{"compound": "K2TcF6 (potassium hexafluorotechnetate(IV))", "space_group": "P4_2/mnm", "method": "r2SCAN meta-GGA", "minimum Tc–F interatomic distance [Å]": 1.94, "minimum K–F interatomic distance [Å]": 2.58}
{"compound": "CsTl6Bi2", "space_group": "P4/mmm", "method": "r2SCAN+rVV10", "EF-referenced center of mass of the occupied Bi 6s partial DOS [eV]": -10.61, "Bi 6p orbital occupancy per atom": 3.4, "EF-referenced center of mass of the occupied Bi 6p partial DOS [eV]": -2.06}
{"compound": "MgFe2Rh4Al", "space_group": "P4/mmm", "method": "r2SCAN meta-GGA", "average Mg Bader charge [e]": 1.60, "average Fe Bader charge [e]": 0.66, "average Rh Bader charge [e]": -1.22, "average Al Bader charge [e]": 1.97}
{"compound": "Rb2NaInO3", "space_group": "Cmme", "method": "r2SCAN+SOC", "magnitude of the valence-band spin splitting [meV]": 0.00, "valence-band spin-splitting coefficient α [eV Å]": 0.00, "spin-orbit-induced spin splitting in the conduction band [meV]": 0.00, "SOC-induced spin-splitting parameter α (conduction band) [eV Å]": 0.00}
{"compound": "KNiAl2(PO4)3·2H2O", "space_group": "C2/c", "method": "r2SCAN+U", "K 3p orbital occupancy per atom": 6.0, "mean energy of the filled potassium 3p states measured from the valence band edge [eV]": -11.31, "Ni 3d orbital occupancy per atom": 8.2, "mean energy of the filled nickel 3d states measured from the valence band edge [eV]": -2.00, "Al 3p orbital occupancy per atom": 0.7, "mean energy of the filled aluminum 3p states measured from the valence band edge [eV]": -5.39}
{"compound": "TlInRe2O8", "space_group": "P-3m1", "method": "r2SCAN meta-GGA", "In 5p orbital occupancy per atom": 0.4, "mean energy of the filled indium 5p states measured from the valence band edge [eV]": -4.66, "Re 5d orbital occupancy per atom": 3.9, "mean energy of the filled rhenium 5d states measured from the valence band edge [eV]": -5.69, "O 2p orbital occupancy per atom": 4.7, "mean energy of the filled oxygen 2p states measured from the valence band edge [eV]": -3.55}
{"compound": "Nb10Ga3Sn3", "space_group": "Fmm2", "method": "r2SCAN meta-GGA", "ΔHf [eV/atom]": -0.33}
{"compound": "TlLaCl4", "space_group": "Pnma", "method": "r2SCAN+rVV10", "Tl 6s orbital occupancy per atom": 1.9, "mean energy of the filled thallium 6s states measured from the valence band edge [eV]": -2.92, "Tl 6p orbital occupancy per atom": 0.8, "La 5d orbital occupancy per atom": 1.5, "La 4f orbital occupancy per atom": 0.2, "mean energy of the filled lanthanum 4f states measured from the valence band edge [eV]": -2.12}
{"compound": "SrTa2O6 (strontium metatantalate)", "space_group": "P4/mmm", "method": "r2SCAN meta-GGA", "G-modulus [GPa]": 101, "modulus of elasticity in tension [GPa]": 263, "ν": 0.30, "calculated density [g cm⁻³]": 7.35, "bulk modulus B [GPa]": 217, "universal anisotropy index A^U": 1.2}
{"compound": "Ti3AsN", "space_group": "Cmcm", "method": "r2SCAN meta-GGA", "G-modulus [GPa]": 104, "modulus of elasticity in tension [GPa]": 263, "ν": 0.26, "calculated density [g cm⁻³]": 5.83, "bulk modulus B [GPa]": 182, "universal anisotropy index A^U": 0.49}
{"compound": "CsCl-type NdMg", "method": "r2SCAN meta-GGA", "minimum Nd–Mg interatomic distance [Å]": 3.37}
{"compound": "Fr2KCdF6", "space_group": "Fm-3m", "method": "r2SCAN meta-GGA", "magnetization M [μB/atom]": 0.10}
{"compound": "Zr2TiAs2", "space_group": "P4/mbm", "method": "r2SCAN meta-GGA", "absorption cross section per particle volume (C_abs/V) for a small sphere immersed in water, 400 to 700 nm [μm²/μm³]": 14, "absorption cross section per particle volume (C_abs/V) for a small sphere immersed in water, 700 to 1350 nm [μm²/μm³]": 6.4}
{"compound": "GdZnIn", "space_group": "P63/mmc", "method": "r2SCAN meta-GGA", "bare conduction-electron plasma energy Ep [eV]": 4.25, "lowest bare plasma energy over all polarisations [eV]": 3.52, "lowest volume plasmon energy Ep [eV]": 12.87, "total solar absorptance of an opaque surface [%]": 47, "visible light transmittance of a 10 nm film [%]": 27, "hyperbolic bandwidth [eV]": 0.07}
{"compound": "C12H16N2", "space_group": "P2_1/c", "method": "r2SCAN+rVV10", "minimum C–H interatomic distance [Å]": 1.08, "minimum C–N interatomic distance [Å]": 1.15, "dNN(C–C) [Å]": 1.46}
{"compound": "C11H12ClN3S2", "space_group": "P-1", "method": "r2SCAN+rVV10", "Pugh's ratio B/G": 2.66, "longitudinal sound velocity [km s⁻¹]": 3.51, "transverse wave speed cT [km s⁻¹]": 1.76, "average sound velocity [km s⁻¹]": 1.97, "ΘD [K]": 267, "minimum lattice thermal conductivity [W m⁻¹ K⁻¹]": 0.81}